- clean α-Al₂O₃(0001), Cl atom (bonded to Al of the surface; Cl-surface Al 2.13 Å) of reacted SiH2Cl2 (split into SiH2 (on O) and 2 × Cl (on Al)), coverage 0.73 per nm²: r2SCAN+rVV10 (remark: other products may be lower) vertical offset Δz from the highest non-H atom of the pre-adsorption surface 2.7 angstrom
- SiO₂ (amorphous, Si-CH₃ coverage 4.1 nm⁻²), Cl atom (bonded to Zr; Cl-Zr 2.34 Å; one of 2 alike) of intact adsorbed ZrCl4, coverage 0.69 per nm²: r2SCAN+rVV10 (remark: one small patch, and a learned potential made the glass; at best metastable, as a reacted form is lower) vertical offset Δz from the highest non-H atom of the pre-adsorption surface 2.0 angstrom
- uncovered (0001) face of ruthenium, F atom (bonded to W; F-W 1.86 Å) of intact adsorbed WF6, coverage 0.99 per nm²: r2SCAN+rVV10 vertical offset Δz from the highest non-H atom of the pre-adsorption surface 2.9 angstrom
- clean TiN(100) surface, N atom (bonded to 2 C and Ta; N-C 1.44 to 1.46 Å, N-Ta 2.05 Å) of intact adsorbed Ta(NMe2)5, coverage 0.86 per nm²: r2SCAN+rVV10 vertical offset Δz from the highest non-H atom of the pre-adsorption surface 3.3 angstrom
- monoclinic HfO₂(1̄11) hydroxylated to 2.3 bridged and 2.3 terminal OH groups/nm², C atom (in C12H14Hf; bonded to 3 C and Hf; C-C 1.41 to 1.49 Å, C-Hf 2.62 Å) of the adsorbed product of the step O-H* + O-Hf(MeCp)2(OMe)* → (O)2Hf(MeCp)2* + MeOH (earlier: Hf(MeCp)2Me(OMe) binds at O-H and loses Me as CH4), coverage 0.76 per nm²: r2SCAN+rVV10 (remark: the product may have lower forms) vertical offset Δz from the highest non-H atom of the pre-adsorption surface 2.4 angstrom
- NiSi(010) (clean surface, Pnma indexing, b = shortest axis), Al atom (bonded to 3 H and N, and to 2 Ni and Si of the surface) of intact adsorbed AlH3(NMe3), coverage 0.89 per nm²: r2SCAN+rVV10 (remark: the thin slab distorts; the surface is metastable, as it has a lower form; at best metastable, as a reacted form is lower) vertical offset Δz from the highest non-H atom of the pre-adsorption surface 1.7 angstrom
- (110) surface of molybdenum with a 2×1 superstructure of oxygen in threefold hollows at half-monolayer coverage, Xe atom (no bond to the surface) of reacted XeF2 (split into Xe (with no bond to the surface) and 2 × F (on Mo)), coverage 0.89 per nm²: r2SCAN+rVV10 (remark: other products may be lower) vertical offset Δz from the highest non-H atom of the pre-adsorption surface 2.5 angstrom
- am-InGaZnO₄ with a surface OH concentration of 6.9 per nm², Cl atom (bonded to Ta; Cl-Ta 2.29 Å; one of 2 alike) of intact adsorbed TaCl5, coverage 0.86 per nm²: r2SCAN+rVV10 (remark: one small patch, and a learned potential made the glass; the surface is metastable, as it has a lower form; at best metastable, as a reacted form is lower; a bond of the surface opens) vertical offset Δz from the highest non-H atom of the pre-adsorption surface 2.8 angstrom